Calculated properties

* OBO adsorbed on Rh(211): optB88-vdW//rev-vdW-DF2 (remark: the same calculation in rev-vdW-DF2 missed its lab check) formation energy (against H2O(g), BH3(g) and H2(g)) -3.13 eV
* CH$_2$C(C)C(C)CO/Ru(0001) adsorption system: rev-vdW-DF2 (remark: this method missed its lab check) formation energy (against CH4(g), H2O(g) and H2(g)) 6.98 eV
* one Cl atom replacing one O atom in a-InGaZnO$_4$ cooled at a rate of 270 K ps⁻¹, averaged over sites, E$_F$ = CBM, ½Cl$_2$ and ½O$_2$ references: HISS (remark: a learned potential made the glass; not checked against measurements; some of its traps are shallow in r2SCAN, and may ionise in a larger cell) formation energy (charge -1) 2.73 eV
* MoCp(CO)(NO) adsorbed on Mo(111): RPBE//rev-vdW-DF2 (remark: the same calculation in rev-vdW-DF2 missed its lab check) formation energy (against Mo(s), CH4(g), H2O(g), NH3(g) and H2(g)) 7.96 eV
* amorphous indium gallium oxide (In:Ga = 3:1 in atomic ratio) with interstitial oxygen, site whose q = 0 optimized structure is a peroxide, cation distances 2.04 Å (Ga) and 2.14 Å (In) for one O, 2.16, 2.32 and 2.40 Å (all In) for the other, n-type limit with E$_F$ at the CBM, ½O$_2$ reservoir: hybrid DFT (HSE06) (remark: a learned potential made the glass; not checked against measurements, and a related check on crystals missed; a single hole may be bound too weakly; one site in one model) formation energy (charge -1) 1.03 eV
* CH$_2$C(CH$_2$)C(CH$_2$)CH$_2$ adsorbed on the (100) facet of RuAl with Al as the terminating layer: optB88-vdW//rev-vdW-DF2 (remark: the same calculation in rev-vdW-DF2 missed its lab check) formation energy (against CH4(g) and H2(g)) 4.17 eV
* Al* on Cu(111): r²SCAN+rVV10//rev-vdW-DF2 (remark: the same calculation in rev-vdW-DF2 missed its lab check) formation energy (against Al(s)) 0.33 eV
* CHCHCHCHCHO adsorbed on Ir(111): RPBE//rev-vdW-DF2 (remark: the same calculation in rev-vdW-DF2 missed its lab check; some starts fell apart, so it may be short-lived) formation energy (against CH4(g), H2O(g) and H2(g)) 6.79 eV
* amorphous indium gallium oxide (In:Ga = 1:5 in atomic ratio) with interstitial hydrogen, averaged over sites, Fermi level at E$_C$, chemical potential from ½H$_2$: HISS (remark: a learned potential made the glass; not checked against measurements) formation energy (charge +1) 0.16 eV, formation energy (charge -1, counting only the hydride at -1) 0.46 eV
* atomic H adsorbed on Si-terminated ZrSi2(021) (axes c < a < b): r²SCAN+rVV10//rev-vdW-DF2 (remark: the same calculation in rev-vdW-DF2 missed its lab check) formation energy (against H2(g)) -0.66 eV
* O_i defect in amorphous In-Ga-Zn oxide, cation ratio In:Ga:Zn = 2:3:1, E$_F$ = E$_c$, μ = ½E(O$_2$), O_a–O_b peroxo species when q = 0, r(O_a–In) = 2.11, 2.17 Å, r(O_b–In) = 2.12, 2.12 Å: hybrid DFT (HSE06) (remark: a learned potential made the glass; not checked against measurements, and a related check on crystals missed; one site in one model) formation energy (charge 0) 1.30 eV, formation energy (charge -2) -1.33 eV